First-principles data

compound & space group & case & functional & remark & result & measured \\
\hline
CoAl & - & (110)-oriented slab, approximately 10 Å thick & r²SCAN+rVV10 & - & density of states within about 0.2 eV of the Fermi level 0.542 states/eV per atom & - \\
rhombohedral Al2O3 & R3m & neutral interstitial Al, periodic cell with 35 atoms & PBEsol & - & net spin moment of the cell 1 μB; largest spin moment on one atom 0.041 μB & - \\
orthorhombic Ga2NP & Pmn21 & (100) surface plane, 7.0 Å thick film & PBE+D4 & - & electron affinity 3.66 eV & - \\
ScTaRu2Si2 & Pmn21 & neutral Ru-on-Ta antisite, 24-atom cell, from the pure elements & PBE & - & formation energy 0.71 eV & - \\
cassiterite (SnO2) & - & Bi-for-Sn substitution, +3% biaxial strain in the (001) plane, 1/8 doping & LDA & - & substitution energy 2.57 eV & - \\
trigonal ordered In0.5Al0.5N & P3m1 & (11-20) surface plane, 6.6 Å thick film & HSE06@PBE & - & calculated smallest direct gap 2.186 eV & In0.5Al0.5N (alloy, wurtzite, P63mc): optical gap = 2.56 eV (film, sputtered on sapphire, degenerate n-type 10^20-10^21 cm-3, Burstein-Moss shifted) \\
TaNbO5 & Pm & neutral Li interstitial, 28-atom cell, from the pure elements & LAK & doubtful: it includes the strain energy of another functional's geometry & formation energy -1.68 eV & - \\
monoclinic MgZnSi2N4 & P21 & - & PBE & - & mean distance from N to its 2 nearest neighbours 1.760 Å & - \\
2H-WSSe & P63mc & 2D sheet, number of layers: 3 & LDA & doubtful & electron affinity 3.62 eV & - \\
α-quartz GeO2 & P3221 & (0001) surface plane, 9.6 Å thick film & PBE & - & ionization potential 8.25 eV & - \\
monoclinic WMoSe3Te & C2/m & 2D sheet, number of layers: 1 & PBE+D3(BJ) & - & mean distance to the nearest neighbour 2.565 Å; height between the outermost atoms 3.576 Å; lattice constant a 3.338 Å; lattice constant b 5.775 Å & - \\
monoclinic Hf2ZrTiN4 & C2/m & neutral Ti on the Zr site, periodic cell with 32 atoms & r²SCAN & - & mean outward shift of the defect site's first shell of neighbours -0.042 Å; largest shift of a host atom 0.048 Å & - \\
rhombohedral SiC & R-3m & - & PBE & - & lattice constant a 3.097 Å; lattice constant c 16.03 Å & - \\
tetragonal Ti2AgCu & P4mm & (110) surface plane, 8.9 Å thick film & PBEsol & - & surface energy 1.91 J/m² & - \\
monoclinic WMo2S3Se3 & Cm & 2D sheet, number of layers: 1 & rev-vdW-DF2 & doubtful & electron affinity 3.84 eV & - \\
tetragonal Zr2SnGeO8 & I-42m & - & rigid-ion Morse (force field) & - & volume 11.0 Å³ per atom & - \\